Simulation summary

We ran LDA on rescaled PBEsol geometries on the close-packed ledge of type A, with a fourfold microfacet, on (111)-oriented surfaces of aluminum [Fm-3m] (non-reconstructed, one atomic layer in height) (remark: not checked against measurements; not converged with the slab's thickness or the k-mesh; not resolved from the numerical error) and found that its prefactor A of the repulsive energy per unit length A/w² between steps a distance w apart is 153 meV Å. We ran rev-vdW-DF2 on Ta(CH3O)5 adsorbed on the Al-terminated Al3Ta(110) surface (remark: this method missed its lab check; some starts fell apart, so it may be short-lived) and found that its adsorption energy E_ads (negative = bound) is -3.40 eV and its formation energy (reference phases: Ta(s), CH4(g), H2O(g), H2(g)) is -1.39 eV.